Simulation summary

CoRhAs2 (space group P-3m1) by PET-OMat-S (machine-learned potential) → isotropic shear modulus μ (Hill approximation) 50.81 GPa, VRH Young's modulus 136.6 GPa, energy difference ΔE with respect to the P21/m phase 43.87 meV per atom, isotropic Poisson ratio (VRH) 0.344, polycrystalline longitudinal sound velocity 4.993 km s⁻¹, polycrystalline shear wave velocity 2.435 km s⁻¹
Cr5Sn2V (space group P-4m2, no. 115) by MACE-MPA-0 (machine-learned potential) → C44 18.95 GPa, isotropic Poisson ratio (VRH) 0.398, polycrystalline longitudinal sound velocity 4.852 km s⁻¹, polycrystalline shear wave velocity 1.998 km s⁻¹, Debye temperature derived from elastic moduli 278.9 K
Al4S4SeTe (space group Cm, no. 8) by r2SCAN+D3(BJ) → heat of formation -1.1 eV atom⁻¹
Mg2Cd3Te5 (space group I-4m2) by CHGNet 0.3.0 (machine-learned potential) → bulk elastic modulus 37 GPa
AsCu3S3Se (space group Aem2, no. 39) by PET-OMat-S (machine-learned potential) → isotropic shear modulus μ (Hill approximation) 28.39 GPa, VRH Young's modulus 75.11 GPa, maximum zone-centre phonon frequency ω_max of the modelled cell 309.5 cm-1, relative energy vs. Cm ordering 0.362 meV per atom, isotropic Poisson ratio (VRH) 0.323, polycrystalline longitudinal sound velocity 4.802 km s⁻¹
AgAl2Ni (space group Fm-3m, no. 225) by GAM → heat of formation -0.2 eV atom⁻¹
AuCoGa2La (space group P4/nmm, no. 129) by rVV10 → average volume per atom 20 Å3/atom
C2Cr2N3Ti3 (space group I4mm, no. 107), P = 8 GPa by LDA → calculated energy band gap 0.0 eV
Ni2RuSi4 (space group R-3m, no. 166) by HSE06 → average volume per atom 13 Å3/atom
CInSSc (space group P2/m, no. 10) by r²SCAN → heat of formation -0.6 eV atom⁻¹
Sr7In3O2 (space group Cmmm) by r²SCAN → average volume per atom 29 Å3/atom
GeOPb3 (space group Pm-3m, no. 221) by PBEsol (remark: doubtful) → electronic DOS in a window of about ±0.2 eV centered on the Fermi energy 0.217 states/eV per atom
Ba4O7SSn2 (space group C2/m, no. 12) by r²SCAN → calculated direct gap Eg,dir 2.576 eV
Cl6CsTa (space group F-43m, no. 216) by MS-B86bl → average volume per atom 44 Å3/atom
Cl8Ge3 (space group F-43c, no. 219), P = 2 GPa by evGW0@r2SCAN → calculated direct gap Eg,dir 6.647 eV
AlBaInO4 (space group I4mm, no. 107) by PBEsol → average volume per atom 13 Å3/atom